body-centered cubic molybdenum was studied in r2SCAN, where its mean density of states in a window of roughly ±0.2 eV centred on EF equals 0.575 states/eV per atom and its Fermi-surface average of vF equals 8.302 10⁵ m/s.

GdAu2Mg (Fm-3m) (on the lattice of GdAu2Li) was studied in TASK, where its mean density of states in a window of roughly ±0.2 eV centred on EF equals 0.495 states/eV per atom, its Fermi-surface average of vF equals 8.048 10⁵ m/s, its spin polarization P close to the Fermi level equals -1.98 % and its largest single-site spin moment (m_max) equals 6.837 μB.

MoPd₄ (I4/m) (+3% biaxial strain in the (001) plane) was studied in r2SCAN, where its mean density of states in a window of roughly ±0.2 eV centred on EF equals 0.764 states/eV per atom, its E_strain equals 16.09 meV per atom and its direction-averaged in-plane stress σip (positive for tension) equals 5.415 GPa.

Within HSE06, LuCuBi₂ (P4/nmm) is found to have a mean density of states in a window of roughly ±0.2 eV centred on EF of 0.300 states/eV per atom.

Within MS-B86bl, CrRh₅ (P4/mmm) is found to have a mean density of states in a window of roughly ±0.2 eV centred on EF of 1.050 states/eV per atom.

Within HSE06, ZrAl₂N (Cmmm) (on the lattice of ZrTi2N) is found to have a mean density of states in a window of roughly ±0.2 eV centred on EF of 0.372 states/eV per atom and a Fermi-surface average of vF of 6.554 10⁵ m/s.

Within r2SCAN, Mg₃Cu₄Sn (I4/mmm) is found to have a mean density of states in a window of roughly ±0.2 eV centred on EF of 0.240 states/eV per atom.

Within SG4, Pt5AgSi (P4/mmm) is found to have a mean density of states in a window of roughly ±0.2 eV centred on EF of 0.762 states/eV per atom, a GH of 72.47 GPa, an aggregate Young's modulus Y (VRH) of 197.2 GPa, an elastic stiffness coefficient c11 of 306.6 GPa, an elastic stiffness coefficient c12 of 223.0 GPa and an elastic stiffness coefficient c13 of 188.1 GPa.

LuCu₂Si (Cmcm) was studied in TM, where its mean density of states in a window of roughly ±0.2 eV centred on EF equals 0.410 states/eV per atom.

CoAg₄Cu₃ (P3m1) (-0.75% biaxial strain in the (10-10) plane) was studied in LDA, where its mean density of states in a window of roughly ±0.2 eV centred on EF equals 0.554 states/eV per atom, its spin polarization P close to the Fermi level equals -46.83 % and its largest single-site spin moment (m_max) equals 1.723 μB.

SrPtGa₂Si (I4mm) (at 10 GPa) was studied in MS2, where its mean density of states in a window of roughly ±0.2 eV centred on EF equals 0.361 states/eV per atom.

Within vdW-DF2, Ni₃Te₄ (C2/m) (on the lattice of Sn3Te4) is found to have a mean density of states in a window of roughly ±0.2 eV centred on EF of 1.129 states/eV per atom.

Within WC, Na₅CuN₂ (I4/mmm) (-0.5% uniaxial strain along [001]) is found to have a mean density of states in a window of roughly ±0.2 eV centred on EF of 0.419 states/eV per atom, an E_strain of 0.205 meV per atom and a uniaxial stress (tension positive) of -0.583 GPa.

Within WC, nickeline (nickel monoarsenide) is found to have a mean density of states in a window of roughly ±0.2 eV centred on EF of 0.579 states/eV per atom and a Fermi-surface average of vF of 5.385 10⁵ m/s.

Within vdW-DF3-opt2, sudburyite (PdSb) (P63/mmc) is found to have a mean density of states in a window of roughly ±0.2 eV centred on EF of 0.468 states/eV per atom and a Fermi-surface average of vF of 7.704 10⁵ m/s.

dimolybdenum trioxide (R3̄c) (-2% uniaxial strain along [11-20]) was studied in r2SCAN, where its mean density of states in a window of roughly ±0.2 eV centred on EF equals 0.125 states/eV per atom, its E_strain equals 4.483 meV per atom and its uniaxial stress (tension positive) equals -6.823 GPa.